the aqueous cleavage of the Sn-O bond of Sn(OH)-OSnOH (a cluster model of SnO) by H3PO4, 3 further explicit waters, etchant at 1 mol/L, a path on which the metal first binds the new group by r²SCAN-D4/SMD//B3LYP-D4 (remark: this method missed its lab check; includes the metal's uptake of water; the metal may hold too few waters; forms with a further bridge, which can be much lower, were left out) -> ΔG of the reactant complex vs. separated reactants (25 °C) -113.3 kJ/mol, Gibbs free energy of the first transition state (Sn-O bond formation) relative to the separated reactants at 25 °C -103.2 kJ/mol, ΔG of the intermediate vs. separated reactants (bond intact, new ligand other than H2O on the metal, 25 °C) -128.5 kJ/mol, Gibbs energy ΔG of the post-reactive complex relative to the reactants at infinite separation (25 °C) -114.1 kJ/mol
H₃PO₄-aided aqueous reaction of water with the SiGe model cluster Ge(SiH₃)₃-SiH₃ that breaks the Ge–Si bond, 3 more waters included explicitly, 1 mol dm⁻³ etchant, proceeds directly with no adduct by PBE0-D3(BJ)/SMD//B3LYP-D4 (remark: this method missed its lab check) -> ΔG of the reactant complex vs. separated reactants (25 °C) 36.4 kJ/mol, Gibbs energy of activation Δ‡G at 25 °C referenced to the separated reactants (Ge–O bond making, Ge–Si bond breaking, hydrogen transfer) 199.8 kJ/mol, Gibbs energy ΔG of the post-reactive complex relative to the reactants at infinite separation (25 °C) 59.8 kJ/mol
acid hydrolysis of the Al–N bond in the AlN cluster model Al(OH)₂(H₂O)-NH₂ by aqueous H₃O⁺, microsolvated by 3 additional H2O, c(etchant) = 1 mol/L, bond hydrolysis by r²SCAN-D4/SMD//B3LYP-D4 (remark: this method missed its lab check; includes the metal's uptake of water; the metal may hold too few waters) -> ΔG of the reactant complex vs. separated reactants (25 °C) -13.2 kJ/mol, relative free energy of the transition state with respect to the separated reactants, Al-N scission and H transfer at 25 °C 25.7 kJ/mol, Gibbs energy ΔG of the post-reactive complex relative to the reactants at infinite separation (25 °C) -33.5 kJ/mol
aqueous Si-Ge scission with OH⁻ as the etching species (Si(GeH₃)(OH)₂-GeH₃ cluster for SiGe), 1 M etchant, 4 more waters treated explicitly, associative channel by ωB97M-V/C-PCM//B3LYP-D4 (remark: this method missed its lab check) -> ΔG of the reactant complex vs. separated reactants (25 °C) -22.5 kJ/mol, Gibbs free energy of the first transition state (Si-O bond formation) relative to the separated reactants at 25 °C 27.6 kJ/mol, Gibbs free energy of the first intermediate (adduct) relative to the separated reactants at 25 °C -8.8 kJ/mol, second-intermediate free energy referenced to the free reactants (bond broken, entering group bonded to the centre, 25 °C) -51.3 kJ/mol, Gibbs free energy of TS3 (H transfer) relative to the separated reactants at 25 °C -36.8 kJ/mol, Gibbs energy ΔG of the post-reactive complex relative to the reactants at infinite separation (25 °C) -114.0 kJ/mol
cleavage of the Si–Cl bond in Si(SiH₃)₃–Cl (a cluster model of halogen-etched silicon) by HF in aqueous solution, no additional explicit waters, 1 M etchant, direct pathway without adduct formation by PBE0-D3(BJ)/SMD//B3LYP-D4 (remark: this method missed its lab check) -> ΔG of the reactant complex vs. separated reactants (25 °C) 20.6 kJ/mol, Gibbs energy of activation Δ‡G at 25 °C referenced to the separated reactants (Si–F bond making, Si–Cl bond breaking, hydrogen transfer) 156.4 kJ/mol, Gibbs energy ΔG of the post-reactive complex relative to the reactants at infinite separation (25 °C) 16.3 kJ/mol
Hf-N bond-breaking reaction in wet etching of an oxidized hafnium nitride surface (modeled as the cluster Hf(OH)₃-NH₂) by aqueous OH⁻, microsolvated by 3 additional H2O, c(etchant) = 1 mol/L, bond hydrolysis by DLPNO-CCSD(T)/CBS//B3LYP-D4 plus ωB97M-V/SMD solvation (remark: this method missed its lab check; includes the metal's uptake of water; the metal may hold too few waters) -> ΔG of the reactant complex vs. separated reactants (25 °C) -149.7 kJ/mol, relative Gibbs free energy of the Hf–N cleavage TS at 25 °C (separated reactants = 0) -99.6 kJ/mol, Gibbs energy ΔG of the post-reactive complex relative to the reactants at infinite separation (25 °C) -132.9 kJ/mol
aqueous-phase hydrolysis of the Mo-O linkage by water in the MoO₂(OH)-OMoO₂OH cluster representing MoO₃, microsolvated with 1 extra H2O, in neat H2O, hydrolysis mechanism by PBE0-D3(BJ)/SMD//B3LYP-D4 (remark: this method missed its lab check; includes the metal's uptake of water; the metal may hold too few waters; forms with a further bridge, which can be much lower, were left out) -> ΔG of the reactant complex vs. separated reactants (25 °C) 10.4 kJ/mol, Gibbs energy of the transition state relative to the separated reactants (Mo-O breaks and 2 H transfers, 25 °C) 29.8 kJ/mol, Gibbs energy ΔG of the post-reactive complex relative to the reactants at infinite separation (25 °C) 11.6 kJ/mol
the aqueous cleavage of the Si-N bond of Si(CH3)(OH)2-NHSiH3 (a cluster model of SiCN) by H3PO4 with H3O⁺, 3 further explicit waters, etchant at 1 mol/L, its parts already together, associative path by ωB97M-V/SMD//B3LYP-D4 (remark: this method missed its lab check) -> ΔG of the reactant complex vs. separated reactants (25 °C) 7.7 kJ/mol, Gibbs free energy of the first transition state (Si-O bond formation) relative to the separated reactants at 25 °C 42.2 kJ/mol, free energy ΔG of the reaction intermediate referenced to infinitely separated reactants (adduct, 25 °C) 12.6 kJ/mol, Gibbs energy ΔG of the post-reactive complex relative to the reactants at infinite separation (25 °C) -51.6 kJ/mol
acid hydrolysis of the Si-O bond in SiH₃-OH by aqueous H₃O⁺, 1 M etchant, 3 more waters treated explicitly, associative channel by ωB97M-V/SMD//B3LYP-D4 (remark: this method missed its lab check; probably too high, as the hydronium must stay beside the bond) -> ΔG of the reactant complex vs. separated reactants (25 °C) 27.9 kJ/mol, free energy ΔG of the reaction intermediate referenced to infinitely separated reactants (adduct, 25 °C) 46.5 kJ/mol, Gibbs energy ΔG of the post-reactive complex relative to the reactants at infinite separation (25 °C) 28.3 kJ/mol
the aqueous cleavage of the Si-N bond of SiF3-NHSi(CH3)3 (a cluster model of SiCN) by water, 3 further explicit waters, in pure water, associative path by PBE0-D3(BJ)/SMD//B3LYP-D4 (remark: this method missed its lab check) -> ΔG of the reactant complex vs. separated reactants (25 °C) 20.9 kJ/mol, Gibbs free energy of the first transition state (Si-O bond formation) relative to the separated reactants at 25 °C 30.4 kJ/mol, Gibbs free energy of the first intermediate (adduct) relative to the separated reactants at 25 °C 16.7 kJ/mol, G_rel of intermediate 2 (adduct, 25 °C, reference: reactants at infinite separation) 22.2 kJ/mol, G(INT3, adduct) − G(separated reactants) at 25 °C -21.4 kJ/mol, Gibbs energy ΔG of the post-reactive complex relative to the reactants at infinite separation (25 °C) -58.9 kJ/mol
Si-O scission by OH⁻(aq) in SiF₃-OTi(OH)₃ (Ti silicate cluster), 1 M etchant, 3 more waters treated explicitly, associative channel by ωB97M-V/SMD//B3LYP-D4 (remark: this method missed its lab check; includes the metal's uptake of water; the metal may hold too few waters; forms with a further bridge, which can be much lower, were left out) -> ΔG of the reactant complex vs. separated reactants (25 °C) -44.1 kJ/mol, ΔG‡(TS1) vs. separated reactants (Si–O formation + H transfer, 25 °C) -22.3 kJ/mol, Gibbs free energy of the first intermediate (adduct) relative to the separated reactants at 25 °C -67.1 kJ/mol, Gibbs free energy change ΔG on going from the separated reactants to the second TS (Si–O bond formation) at 25 °C -37.1 kJ/mol, G_rel of intermediate 2 (adduct, 25 °C, reference: reactants at infinite separation) -41.8 kJ/mol, G(INT3, adduct) − G(separated reactants) at 25 °C -44.5 kJ/mol
the aqueous cleavage of the Si-N bond of Si(CH3)(OH)2-NHSiH3 (a cluster model of SiCN) by HF with H3PO4, 3 further explicit waters, etchant at 1 mol/L, its parts already together, associative path by PBE0-D3(BJ)/SMD//B3LYP-D4 (remark: this method missed its lab check) -> ΔG of the reactant complex vs. separated reactants (25 °C) 5.4 kJ/mol, ΔG‡(TS1) vs. separated reactants (Si–F formation + H transfer, 25 °C) 33.6 kJ/mol, free energy ΔG of the reaction intermediate referenced to infinitely separated reactants (adduct, 25 °C) -3.2 kJ/mol, Gibbs free energy of TS2 (Si–N bond cleavage) relative to the separated reactants at 25 °C -0.1 kJ/mol, Gibbs energy ΔG of the post-reactive complex relative to the reactants at infinite separation (25 °C) -56.1 kJ/mol
SiH₂(GeH₃)-H cluster modelling SiGe, with its Si-H bond oxidized by CH3C(O)OOH + HF in aqueous solution, 3 extra waters included explicitly, relative to the preassociated etchant at 1 M, multistep oxidation path by r²SCAN-D4/SMD//B3LYP-D4 (remark: this method missed its lab check) -> ΔG of the reactant complex vs. separated reactants (25 °C) 26.2 kJ/mol, free energy ΔG of the reaction intermediate referenced to infinitely separated reactants (adduct, 25 °C) 92.1 kJ/mol, TS2 free energy at 25 °C referenced to infinitely separated reactants (H-O bond making, Si-H and O-O bond breaking) 96.5 kJ/mol, Gibbs energy ΔG of the post-reactive complex relative to the reactants at infinite separation (25 °C) -387.4 kJ/mol
the aqueous cleavage of the Si-C bond of Si(OH)F2-CH2SiH3 (a cluster model of SiC or SiCO) by water (helped by ethylenediamine), 3 further explicit waters, etchant at 1 mol/L, associative path by ωB97M-V/C-PCM//B3LYP-D4 (remark: this method missed its lab check) -> ΔG of the reactant complex vs. separated reactants (25 °C) -7.8 kJ/mol, ΔG‡(TS1) vs. separated reactants (Si–O formation + H transfer, 25 °C) 38.9 kJ/mol, free energy ΔG of the reaction intermediate referenced to infinitely separated reactants (adduct, 25 °C) -15.4 kJ/mol, ΔG‡ of TS2 for Si–C cleavage with 2 H transfers at 25 °C, measured from the separated reactants 123.0 kJ/mol, Gibbs energy ΔG of the post-reactive complex relative to the reactants at infinite separation (25 °C) -86.9 kJ/mol
H₃PO₄-aided aqueous reaction of water with the SiBN model cluster Si(NH₂)₃-NHBH₂ that breaks the Si–N bond, 1 M etchant, 3 more waters treated explicitly, associative channel by r²SCAN-D4/SMD//B3LYP-D4 (remark: this method missed its lab check) -> ΔG of the reactant complex vs. separated reactants (25 °C) -17.0 kJ/mol, Gibbs free energy of the first transition state (Si-O bond formation) relative to the separated reactants at 25 °C 2.0 kJ/mol, Gibbs free energy of the first intermediate (adduct) relative to the separated reactants at 25 °C -29.1 kJ/mol, Gibbs free energy of TS2 (2 H transfers) relative to the separated reactants at 25 °C -29.6 kJ/mol, G_rel of intermediate 2 (adduct, 25 °C, reference: reactants at infinite separation) -75.7 kJ/mol, G(INT3, adduct) − G(separated reactants) at 25 °C -63.5 kJ/mol
aqueous reaction of the OH⁻ ion with B(OH)₂-OSi(OH)₃ (a model cluster for borosilicate glass) that breaks the B–O bond, +1 explicit H2O, [etchant] = 1 M, associative route by DLPNO-CCSD(T)/CBS//B3LYP-D4 plus ωB97M-V/SMD solvation (remark: this method missed its lab check; with so few waters the separated reactants lie too high, so the etchant seems too reactive) -> ΔG of the reactant complex vs. separated reactants (25 °C) -44.6 kJ/mol, free energy of TS1 with respect to the isolated reactants at 25 °C (B–O formation with 2 H transfers) -1.4 kJ/mol, free energy ΔG of the reaction intermediate referenced to infinitely separated reactants (adduct, 25 °C) -52.5 kJ/mol, Gibbs free energy of TS2 (B–O bond cleavage) relative to the separated reactants at 25 °C -1.8 kJ/mol, Gibbs energy ΔG of the post-reactive complex relative to the reactants at infinite separation (25 °C) -49.0 kJ/mol